Relaxed structures from a DFT study of these cases:
- an O vacancy with added Se near the interface of amorphous Al2O3 on amorphous InGaZnO4
- an O vacancy near the interface of amorphous Al2O3 on amorphous InGaZnO4

They can include metastable forms and reference structures, such as a clean host or a free molecule. Learned potentials proposed many of the starting structures, and made any amorphous part.

A periodic cell (Al52Ga20In20O157SeZn20, charge +2), relaxed in r2SCAN:
270
Lattice="11 0 0 0 11 0 0 0 25.6374" pbc="T T T"
O 7.566 9.502 0.232
Ga 8.291 3.768 0.32
O 0.265 9.934 0.252
In 2.571 3.961 0.51
O 5.682 7.207 0.649
Zn 6.953 0.278 0.694
Zn 3.549 0.549 0.681
Ga 5.688 5.321 1.066
O 8.965 5.342 1.101
In 3.562 7.524 1.092
In 9.401 9.104 1.05
O 5.851 3.253 1.177
In 10.945 6.157 1.169
O 1.381 7.738 1.154
O 3.836 5.394 1.352
O 9.088 2.67 1.607
Zn 10.988 2.913 1.649
O 3.322 9.85 1.634
O 3.097 2.207 1.659
O 0.416 0.988 1.755
Zn 1.447 9.662 1.847
O 0.932 4.492 2.184
O 5.814 0.301 2.37
O 8.769 10.632 2.449
O 9.627 7.565 2.535
Ga 5.758 2.137 2.564
O 6.385 5.581 2.855
Zn 8.443 5.833 2.945
Ga 10.343 0.328 3.072
O 4.279 7.721 3.094
Ga 2.825 2.031 3.449
Zn 8.83 2.897 3.492
O 0.368 9.749 3.499
In 4.245 9.905 3.519
O 1.016 6.718 3.735
O 7.127 2.135 3.819
O 4.572 2.713 3.895
Zn 4.943 4.726 3.924
Ga 1.309 4.878 3.984
Ga 10.711 7.999 3.972
In 7.346 10.943 4.101
O 9.377 4.556 4.246
Zn 2.844 7.126 4.244
In 6.034 7.344 4.245
O 2.913 0.405 4.271
O 1.603 3.017 4.35
O 10.077 1.475 4.489
O 5.998 9.409 4.498
O 3.179 5.202 4.595
O 7.928 6.899 4.959
Zn 1.553 10.196 5.026
O 2.905 8.839 5.115
Ga 5.738 2.467 5.464
O 6.157 4.285 5.493
O 8.72 10.06 5.455
Zn 0.12 2.938 5.638
O 10.639 8.149 5.782
O 6.615 0.946 5.936
O 0.834 4.901 5.933
In 8.281 4.996 5.926
O 5.062 6.839 6.08
In 9.747 0.526 6.448
In 2.785 4.08 6.412
In 8.633 8.23 6.539
O 4.168 2.392 6.595
Zn 0.253 6.539 6.718
O 0.804 10.752 6.737
In 3.865 8.285 6.877
Zn 2.764 0.931 6.971
O 9.743 2.605 7.042
O 1.522 2.513 7.15
Zn 5.67 5.374 7.246
O 4.17 10.39 7.245
O 9.359 6.31 7.37
O 1.722 7.66 7.609
In 6.354 10.799 7.596
O 7.425 4.373 7.738
O 7.039 8.815 7.773
Ga 0.821 9.289 7.885
O 8.423 0.409 8.125
O 4.045 4.537 8.104
In 8.064 2.532 8.497
Ga 4.382 2.644 8.544
O 6.055 1.828 8.647
O 10.132 9.09 8.649
In 0.188 3.023 8.713
O 3.294 1.117 9.047
Zn 8.455 5.521 8.98
O 4.158 8.299 8.987
Ga 3.848 10.21 9.13
O 6.013 6.114 9.155
O 1.952 9.755 9.348
Zn 2.293 7.518 9.534
In 6.275 8.127 9.594
O 10.91 1.183 9.666
O 9.393 3.816 9.659
O 5.652 10.294 9.824
O 1.569 3.963 9.925
In 9.358 10.896 9.945
Ga 4.682 5.192 10.032
Zn 1.638 0.526 10.084
Ga 10.022 7.954 10.141
O 8.372 7.098 10.191
O 4.411 3.356 10.361
O 0.522 6.959 10.385
Zn 6.109 1.157 10.487
O 8.046 1.459 10.593
O 3.395 6.38 10.722
Ga 2.736 3.079 11.136
O 9.797 9.401 11.335
In 0.856 5.258 11.52
O 2.149 1.434 11.681
In 9.21 2.785 11.671
O 5.914 5.361 11.67
Zn 7.843 6.315 11.92
Ga 4.1 7.569 11.927
O 3.326 9.317 11.901
O 5.849 8.228 11.985
O 5.245 1.081 12.158
O 10.976 3.515 12.318
Zn 5.008 10.222 12.375
O 2.5 4.315 12.45
O 8.463 4.619 12.472
O 10.066 1.053 12.855
Ga 0.904 1.337 13.027
Se 5.601 4.402 13.165
O 8.341 7.811 13.203
Ga 9.802 9.052 13.157
Ga 2.181 9.216 13.348
O 0.541 8.296 13.445
Ga 5.966 1.978 13.518
O 3.391 7.171 13.544
O 0.396 5.644 13.626
Zn 3.448 5.208 13.735
O 7.731 2.343 13.848
Ga 6.703 8.392 13.773
O 1.522 10.836 13.941
O 6.254 10.163 14.021
Al 0.137 3.976 14.096
Al 8.06 4.155 14.101
O 1.069 2.52 14.384
Al 0.573 6.989 14.674
O 9.516 9.963 14.702
In 9.334 1.106 14.863
O 9.56 3.714 14.926
O 3.098 9.224 15.034
O 7.587 5.612 15.055
O 5.316 1.52 15.23
O 5.763 7.603 15.227
Al 3.634 7.541 15.41
O 4.11 5.762 15.59
Al 6.17 10.964 15.612
O 1.954 6.765 15.697
O 10.225 7.281 15.735
Al 2.005 10.493 15.679
O 3.106 3.485 15.825
Al 5.878 5.761 15.788
Al 1.455 2.544 16.128
O 0.713 4.293 16.133
O 7.785 0.38 16.199
Al 8.66 6.55 16.175
Al 9.87 9.024 16.21
O 2.365 1.057 16.317
Al 2.432 5.093 16.251
Al 4.612 2.766 16.379
O 8.187 8.303 16.395
O 0.542 9.71 16.382
O 10.61 1.874 16.547
O 5.87 4.064 16.532
Al 9.883 3.576 16.749
O 5.521 9.787 16.75
Al 6.521 8.264 16.941
O 8.96 5.135 17.223
O 8.127 2.804 17.284
O 6.682 6.398 17.343
O 3.937 7.729 17.331
Al 7.304 4.315 17.592
O 2.776 10.201 17.678
Al 7.897 1.149 17.798
O 4.376 1.987 17.917
Al 4.239 9.362 17.899
O 2.527 5.263 17.98
O 1.597 2.619 18.087
Al 1.041 9.619 18.09
Al 2.691 1.098 18.168
Al 2.762 6.932 18.435
O 10.175 9.115 18.465
Al 10.91 1.787 18.646
O 10.356 3.522 18.551
O 1.384 7.987 18.595
O 6.491 0.517 18.658
O 9.339 0.8 18.745
Al 1.154 4.323 18.731
O 6.7 8.51 18.714
O 0.908 0.228 18.837
O 0.11 5.773 18.893
Al 9.45 5.073 19.227
Al 7.188 6.793 19.157
O 7.441 4.766 19.305
O 8.932 6.87 19.301
Al 10.698 7.459 19.273
Al 5.16 1.533 19.49
Al 9.484 10.292 19.647
O 4.557 9.372 19.673
Al 6.386 9.974 19.836
O 3.398 0.919 19.873
O 3.468 6.774 20.028
O 1.859 4.274 20.413
O 5.95 6.408 20.369
O 0.46 1.932 20.451
O 6.017 2.822 20.465
O 8.01 10.158 20.517
Al 0.97 0.218 20.734
Al 6.153 4.64 20.809
Al 4.856 7.782 20.812
O 5.598 0.374 20.904
O 2.081 9.8 20.856
O 9.757 4.752 20.95
O 0.112 7.507 21
Al 3.771 10.507 20.975
Al 2.948 5.495 21.127
O 10.458 10.358 21.072
Al 1.276 3.007 21.522
O 6.214 8.799 21.484
O 4.381 4.577 21.654
Al 6.617 1.683 21.844
Al 0.051 5.816 21.831
Al 1.667 8.21 21.795
O 3.61 8.302 22.043
O 1.814 6.317 22.199
Al 7.604 9.638 22.164
O 8.28 2.365 22.267
O 7.193 4.875 22.311
Al 8.884 4.222 22.414
O 0.988 0.501 22.541
O 2.68 2.477 22.527
O 0.395 3.991 22.656
O 3.873 10.976 22.773
Al 4.141 3.377 22.937
Al 10.605 10.262 22.883
O 7.003 0.126 23.03
O 9.072 9.1 23.01
O 5.612 2.411 23.142
O 9.777 5.965 23.102
Al 2.46 0.871 23.326
O 0.772 8.891 23.288
O 5.025 6.476 23.574
Al 6.576 5.786 23.712
Al 4.141 7.944 23.665
Al 9.273 7.483 23.782
Al 5.356 10.865 23.761
Al 8.708 1.744 23.891
O 10.001 0.553 24.201
O 9.309 3.566 24.233
O 7.573 7.193 24.204
O 5.355 9.158 24.267
Al 0.094 3.957 24.358
O 4.06 3.499 24.702
O 2.824 8.072 24.793
O 2.14 0.538 24.982
Al 5.714 2.669 25.033
Al 1.039 8.417 25.027
O 6.686 4.634 25.098
O 7.501 1.975 25.195
O 1 5.174 25.224
O 10.269 7.68 25.24
Al 6.55 8.249 25.212
O 5.199 0.836 25.253
O 0.596 2.597 25.36
Al 0.438 0.764 25.516

A periodic cell (Al52Ga20In20O157SeZn20, charge +3, net moment 1 μB), relaxed in r2SCAN:
270
Lattice="11 0 0 0 11 0 0 0 25.6374" pbc="T T T"
O 7.573 9.494 0.21
O 0.27 9.922 0.247
Ga 8.301 3.745 0.305
In 2.579 3.932 0.503
Zn 6.999 0.274 0.705
Zn 3.573 0.502 0.664
O 5.697 7.191 0.666
In 9.401 9.087 1.026
Ga 5.695 5.299 1.058
O 8.986 5.301 1.115
In 3.567 7.494 1.08
O 5.857 3.227 1.174
In 10.949 6.143 1.168
O 1.385 7.72 1.159
O 3.844 5.362 1.361
O 3.131 2.169 1.649
O 9.075 2.623 1.59
Zn 10.963 2.895 1.625
O 3.31 9.823 1.63
O 0.431 0.978 1.754
Zn 1.438 9.643 1.844
O 0.927 4.448 2.17
O 5.783 0.259 2.358
O 8.727 10.644 2.395
Ga 5.675 2.093 2.535
O 9.591 7.559 2.523
O 6.372 5.545 2.854
Zn 8.431 5.816 2.939
Ga 10.305 0.323 3.026
O 4.252 7.69 3.085
Ga 2.78 1.973 3.417
Zn 8.745 2.866 3.449
O 0.318 9.739 3.472
In 4.212 9.865 3.516
O 0.95 6.685 3.713
O 7.055 2.094 3.806
O 4.52 2.674 3.895
Zn 4.892 4.688 3.861
Ga 1.253 4.846 3.955
Ga 10.674 7.995 3.956
In 7.305 10.899 4.063
O 9.36 4.484 4.238
Zn 2.791 7.087 4.184
In 6.003 7.307 4.228
O 2.88 0.368 4.274
O 1.592 2.968 4.364
O 10.02 1.453 4.454
O 3.127 5.166 4.532
O 5.962 9.374 4.5
O 7.909 6.837 4.915
Zn 1.497 10.178 4.996
O 2.824 8.796 5.075
Ga 5.727 2.402 5.422
O 8.707 9.99 5.37
O 6.109 4.233 5.467
Zn 0.002 2.921 5.568
O 10.633 8.124 5.778
O 0.765 4.83 5.886
In 8.254 4.942 5.902
O 6.637 0.912 5.953
O 5.016 6.806 6.047
In 2.711 3.917 6.247
In 9.667 0.481 6.383
In 8.613 8.169 6.472
O 4.156 2.288 6.58
Zn 0.238 6.477 6.678
O 0.729 10.714 6.713
In 3.758 8.214 6.832
Zn 2.714 0.833 6.946
O 9.709 2.529 7.038
O 1.475 2.415 7.13
Zn 5.595 5.253 7.13
O 4.096 10.322 7.229
O 9.348 6.254 7.326
O 1.661 7.602 7.596
In 6.284 10.742 7.585
O 7.426 4.312 7.711
O 7.007 8.749 7.666
Ga 0.744 9.217 7.802
O 3.838 4.482 7.936
O 8.383 0.344 8.091
Ga 4.324 2.535 8.497
In 7.992 2.456 8.482
O 10.085 9.04 8.645
O 6.002 1.754 8.713
In 0.17 2.967 8.657
Zn 8.528 5.414 8.948
O 4.062 8.222 8.94
O 5.785 5.905 8.999
O 3.221 1.04 9.063
Ga 3.802 10.145 9.131
O 1.864 9.715 9.301
In 6.184 7.937 9.355
O 9.363 3.7 9.622
Zn 2.188 7.607 9.585
Ga 4.225 5.218 9.667
O 5.635 10.197 9.725
O 10.79 1.237 9.888
In 9.295 10.767 9.877
Zn 1.546 0.445 10.09
O 1.421 3.867 10.056
O 8.404 6.976 10.129
Ga 10.005 7.885 10.135
O 4.25 3.398 10.202
O 0.505 6.94 10.422
Zn 6.106 0.979 10.552
O 8.04 1.328 10.635
O 3.2 6.331 10.751
Ga 2.707 2.973 11.116
O 5.874 6.975 11.214
O 9.77 9.334 11.34
In 9.552 2.503 11.466
In 1.048 5.325 11.615
O 2.089 1.359 11.68
O 3.334 9.295 11.832
Zn 7.704 6.695 11.941
Ga 4.208 7.572 11.909
O 5.24 1.089 12.256
O 10.492 4.008 12.422
Se 5.799 4.204 12.385
O 2.656 4.153 12.499
O 7.575 4.792 12.554
O 5.736 8.564 12.643
Zn 4.941 10.294 12.685
O 10.175 1.047 12.913
Ga 1.018 1.219 13.152
Ga 9.865 9.053 13.178
O 8.385 7.855 13.34
Ga 2.267 9.102 13.334
O 3.39 7.144 13.501
O 0.576 8.281 13.483
Ga 6.022 2.019 13.601
Zn 3.764 5.169 13.595
O 0.771 5.654 13.729
O 7.787 2.418 13.96
O 1.631 10.743 13.972
Al 0.141 4.079 14.142
Ga 6.856 8.576 14.126
Al 8.083 4.178 14.162
O 6.428 10.37 14.249
O 1.053 2.591 14.314
O 9.56 9.973 14.723
Al 0.667 7.022 14.764
In 9.336 1.088 14.905
O 9.583 3.973 14.977
O 3.227 9.215 15.012
O 7.471 5.567 15.112
O 5.388 1.625 15.334
Al 3.732 7.534 15.39
O 5.768 7.646 15.401
O 4.177 5.717 15.462
O 10.232 7.257 15.739
Al 2.097 10.435 15.716
Al 6.227 0.094 15.829
O 3.117 3.479 15.83
O 2.046 6.838 15.803
Al 5.868 5.798 15.958
Al 1.461 2.56 16.098
O 0.748 4.316 16.145
Al 2.466 5.102 16.205
Al 8.648 6.535 16.176
Al 9.899 9.016 16.237
O 7.887 0.403 16.331
O 2.332 1.05 16.294
O 8.17 8.313 16.329
O 0.597 9.652 16.363
O 10.6 1.937 16.468
Al 4.621 2.833 16.45
O 5.828 4.137 16.739
Al 9.901 3.628 16.776
O 5.559 9.838 16.869
Al 6.545 8.295 17.039
O 8.153 2.859 17.31
O 8.98 5.178 17.276
O 6.753 6.429 17.442
O 4.013 7.706 17.363
O 2.794 10.189 17.631
Al 7.331 4.354 17.686
Al 7.965 1.224 17.89
O 4.362 1.969 17.933
O 2.589 5.251 17.948
Al 4.242 9.351 17.93
O 1.603 2.615 18.079
Al 1.056 9.619 18.082
Al 2.692 1.098 18.158
Al 2.785 6.923 18.422
O 10.183 9.129 18.43
O 10.392 3.536 18.564
O 1.419 8.003 18.612
O 6.532 0.582 18.688
Al 10.963 1.817 18.715
Al 1.208 4.336 18.713
O 0.947 0.229 18.831
O 9.406 0.845 18.804
O 6.803 8.545 18.782
O 0.163 5.783 18.887
Al 7.259 6.824 19.241
Al 9.505 5.089 19.263
Al 10.751 7.463 19.294
O 7.509 4.785 19.389
O 8.998 6.889 19.367
Al 5.16 1.549 19.507
O 4.592 9.375 19.686
Al 9.512 10.301 19.655
O 3.401 0.904 19.876
Al 6.419 10.006 19.866
O 3.495 6.777 20.021
O 1.907 4.274 20.4
O 5.982 6.423 20.403
O 0.512 1.924 20.476
O 6.026 2.837 20.47
O 8.043 10.216 20.546
Al 1.02 0.203 20.742
Al 6.178 4.649 20.837
Al 4.882 7.792 20.819
O 5.607 0.388 20.915
O 2.122 9.785 20.861
O 9.82 4.739 20.972
O 0.161 7.496 21.015
Al 3.8 10.508 20.988
Al 2.985 5.501 21.126
O 10.51 10.328 21.06
Al 1.328 3.018 21.525
O 6.246 8.821 21.493
O 4.411 4.587 21.667
Al 6.635 1.692 21.847
Al 1.708 8.2 21.805
Al 0.099 5.808 21.861
O 3.643 8.288 22.053
O 1.86 6.31 22.215
Al 7.637 9.65 22.18
O 8.301 2.363 22.256
O 7.223 4.875 22.328
Al 8.909 4.218 22.418
O 1.02 0.48 22.546
O 2.72 2.463 22.522
O 0.463 3.998 22.669
O 3.901 10.964 22.784
Al 4.166 3.38 22.943
Al 10.64 10.246 22.879
O 7.03 0.132 23.043
O 9.102 9.091 23.007
O 5.637 2.418 23.146
O 9.807 5.953 23.114
Al 2.489 0.863 23.33
O 0.8 8.877 23.293
O 5.046 6.46 23.609
Al 6.6 5.776 23.727
Al 4.157 7.924 23.675
Al 9.291 7.472 23.78
Al 5.383 10.846 23.769
Al 8.72 1.724 23.876
O 10.022 0.543 24.19
O 9.336 3.551 24.224
O 7.594 7.184 24.212
O 5.365 9.142 24.274
Al 0.117 3.95 24.359
O 4.075 3.486 24.706
O 2.834 8.051 24.796
O 2.157 0.524 24.982
Al 5.727 2.647 25.031
Al 1.051 8.4 25.028
O 6.706 4.622 25.11
O 7.518 1.967 25.183
O 1.016 5.165 25.234
O 10.284 7.664 25.24
Al 6.558 8.23 25.216
O 5.222 0.822 25.255
O 0.618 2.586 25.358
Al 0.455 0.75 25.505

A periodic cell (Al52Ga20In20O157SeZn20, charge +3, net moment 1 μB), relaxed in r2SCAN:
270
Lattice="11 0 0 0 11 0 0 0 25.6374" pbc="T T T"
O 7.542 9.492 0.247
O 0.252 9.931 0.248
Ga 8.289 3.747 0.3
In 2.566 3.963 0.501
O 5.653 7.202 0.642
Zn 6.949 0.277 0.701
Zn 3.546 0.55 0.684
Ga 5.688 5.321 1.049
In 9.385 9.1 1.034
O 8.944 5.331 1.073
In 10.918 6.153 1.145
In 3.547 7.505 1.119
O 5.847 3.268 1.168
O 1.37 7.731 1.173
O 3.836 5.375 1.389
O 9.1 2.667 1.604
Zn 10.998 2.929 1.647
O 0.424 0.995 1.75
O 3.115 2.205 1.683
O 3.279 9.906 1.716
Zn 1.412 9.657 1.841
O 0.915 4.527 2.188
O 5.789 0.312 2.4
O 8.729 10.647 2.423
Ga 5.711 2.154 2.544
O 9.6 7.556 2.531
O 6.38 5.622 2.847
Zn 8.414 5.832 2.904
Ga 10.303 0.356 3.027
O 4.264 7.747 3.119
Ga 2.821 2.059 3.463
Zn 8.818 2.938 3.474
O 0.311 9.759 3.481
In 4.21 9.934 3.567
O 7.099 2.193 3.789
O 1.011 6.753 3.803
O 4.563 2.754 3.901
Zn 4.918 4.77 3.878
Ga 1.297 4.911 3.985
Ga 10.662 8.001 3.972
In 7.318 10.963 4.073
O 9.361 4.6 4.233
O 1.573 3.046 4.312
Zn 2.843 7.159 4.295
In 6.02 7.384 4.269
O 2.897 0.494 4.463
O 10.041 1.491 4.452
O 3.171 5.226 4.604
O 5.948 9.459 4.574
O 7.904 6.96 4.999
Zn 1.453 10.155 5.013
O 2.899 8.902 5.137
Ga 5.828 2.544 5.408
O 8.661 10.047 5.439
O 6.169 4.372 5.477
Zn 0.138 2.921 5.612
O 10.629 8.185 5.786
O 6.695 1.017 5.916
In 8.278 5.052 5.915
O 0.838 4.895 5.966
O 5.028 6.905 6.107
In 9.707 0.526 6.382
In 2.801 4.114 6.415
Zn 2.913 0.956 6.54
O 4.261 2.45 6.569
In 8.624 8.257 6.576
Zn 0.274 6.565 6.693
O 0.71 10.758 6.697
In 3.857 8.368 6.911
O 9.803 2.581 7.027
O 1.622 2.437 7.067
Zn 5.68 5.436 7.245
O 4.178 10.516 7.297
O 9.377 6.341 7.358
In 6.389 10.838 7.542
O 1.732 7.713 7.591
O 7.436 4.399 7.748
O 7.033 8.872 7.838
Ga 0.782 9.313 7.833
O 8.456 0.413 8.108
O 4.053 4.565 8.091
In 8.106 2.54 8.456
Ga 4.453 2.639 8.478
O 6.109 1.774 8.596
In 0.289 2.933 8.643
O 10.123 9.078 8.661
Zn 8.54 5.515 8.96
O 4.141 8.406 9.012
O 5.965 6.179 9.168
Ga 3.849 10.348 9.177
O 3.364 1.25 9.337
O 1.938 9.818 9.29
O 9.495 3.814 9.559
Zn 2.295 7.702 9.55
In 6.235 8.179 9.639
O 10.858 1.237 9.802
O 1.768 3.755 9.852
In 9.332 10.871 9.932
Ga 4.633 5.201 9.961
O 5.605 10.331 10.004
Ga 10.056 7.914 10.139
Zn 1.542 0.454 10.166
O 8.414 7.045 10.206
O 4.644 3.357 10.28
O 0.593 6.965 10.361
Zn 6.133 1.265 10.5
O 8.078 1.49 10.591
O 3.304 6.369 10.707
Ga 2.99 2.746 10.964
In 1.31 5.24 11.297
O 9.83 9.376 11.332
In 9.353 2.849 11.526
O 2.137 1.317 11.75
O 5.709 5.483 11.746
Zn 7.826 6.275 11.91
O 3.304 9.265 11.901
Ga 4.098 7.51 11.968
O 5.832 8.211 11.972
O 5.227 1.145 12.17
O 10.944 3.947 12.174
Zn 5.033 10.235 12.196
O 2.878 4.091 12.282
O 8.21 4.481 12.401
O 10.12 1.311 12.908
Ga 0.975 1.28 13.15
Se 5.378 4.421 13.109
Ga 9.813 8.915 13.126
O 8.302 7.751 13.187
O 0.554 8.178 13.446
Ga 2.196 9.158 13.377
Ga 5.968 1.958 13.568
O 3.349 7.156 13.574
Zn 3.117 5.177 13.826
O 1.086 5.514 13.82
Ga 6.67 8.395 13.766
Al 0.189 4.017 13.913
O 7.682 2.389 14.029
O 6.241 10.173 13.985
O 1.442 10.744 14.008
Al 8.123 4.13 14.104
O 1.161 2.647 14.329
O 9.517 9.934 14.597
O 9.692 3.966 14.849
Al 0.681 6.942 14.75
In 9.293 1.062 14.863
O 7.484 5.543 14.997
O 3.094 9.208 15.059
O 5.736 7.593 15.221
O 5.283 1.501 15.256
Al 3.652 7.541 15.466
O 4.067 5.748 15.594
O 10.171 7.193 15.586
Al 6.146 10.938 15.603
Al 5.826 5.734 15.819
Al 1.983 10.434 15.756
O 3.084 3.488 15.862
O 1.963 6.841 15.908
Al 1.426 2.551 16.137
Al 8.597 6.495 16.127
Al 9.845 8.962 16.077
O 7.78 0.3 16.193
O 2.301 1.041 16.311
O 8.185 8.272 16.343
O 10.579 1.91 16.377
Al 4.582 2.745 16.416
O 0.742 4.288 16.437
Al 2.439 5.103 16.352
O 0.477 9.643 16.406
O 5.826 4.052 16.585
Al 9.928 3.605 16.728
O 5.503 9.775 16.748
Al 6.518 8.262 16.945
O 8.124 2.754 17.206
O 8.924 5.104 17.183
O 6.699 6.405 17.311
O 3.992 7.718 17.371
Al 7.307 4.243 17.59
O 2.728 10.159 17.65
Al 7.898 1.114 17.782
O 4.329 1.937 17.93
Al 4.224 9.367 17.911
O 1.548 2.552 18.134
O 2.605 5.245 18.069
Al 0.971 9.571 18.135
Al 2.642 1.059 18.189
Al 2.78 6.936 18.462
O 10.292 3.473 18.564
O 1.384 7.956 18.636
O 10.178 9.074 18.572
O 6.485 0.507 18.655
O 9.346 0.776 18.733
Al 1.129 4.316 18.652
O 6.732 8.509 18.709
Al 10.899 1.783 18.767
O 0.889 0.197 18.87
O 0.075 5.745 18.867
Al 7.186 6.781 19.146
O 7.434 4.721 19.29
Al 9.433 5.035 19.253
O 8.917 6.824 19.327
Al 10.682 7.421 19.308
Al 5.133 1.497 19.5
O 4.561 9.356 19.675
Al 9.478 10.28 19.68
Al 6.386 9.96 19.842
O 3.377 0.861 19.888
O 3.464 6.79 20.068
O 5.944 6.386 20.345
O 1.817 4.273 20.392
O 0.439 1.897 20.518
O 5.991 2.799 20.462
O 7.998 10.179 20.54
Al 0.969 0.18 20.774
Al 6.136 4.618 20.793
Al 4.862 7.759 20.834
O 5.593 0.351 20.914
O 2.06 9.758 20.864
O 9.756 4.716 20.971
O 0.102 7.456 21.03
Al 3.757 10.449 21.004
Al 2.931 5.473 21.109
O 10.439 10.355 21.112
Al 1.281 3.014 21.519
O 6.228 8.774 21.486
O 4.367 4.56 21.641
Al 6.602 1.668 21.837
Al 1.662 8.174 21.802
Al 0.06 5.776 21.857
O 3.622 8.34 22.055
O 1.834 6.302 22.217
Al 7.602 9.63 22.177
O 8.26 2.353 22.264
O 7.175 4.864 22.298
Al 8.857 4.202 22.416
O 2.675 2.46 22.522
O 0.997 0.45 22.579
O 0.427 3.997 22.669
O 3.875 10.971 22.791
Al 4.132 3.366 22.929
Al 10.602 10.236 22.909
O 7.009 0.123 23.05
O 9.063 9.085 23.032
O 5.6 2.395 23.145
O 9.774 5.933 23.126
Al 2.465 0.864 23.339
O 0.764 8.853 23.3
O 5.017 6.485 23.556
Al 6.562 5.783 23.694
Al 4.135 7.954 23.675
Al 9.267 7.46 23.783
Al 5.357 10.869 23.773
Al 8.686 1.715 23.88
O 9.992 0.546 24.215
O 9.308 3.54 24.224
O 7.565 7.179 24.211
O 5.353 9.162 24.275
Al 0.087 3.959 24.357
O 4.049 3.498 24.698
O 2.83 8.081 24.826
O 2.142 0.541 24.999
Al 5.711 2.676 25.024
Al 1.037 8.405 25.032
O 6.671 4.624 25.078
O 7.495 1.974 25.201
O 0.997 5.177 25.224
O 10.259 7.67 25.249
Al 6.539 8.239 25.209
O 5.201 0.838 25.273
O 0.607 2.606 25.365
Al 0.433 0.769 25.509
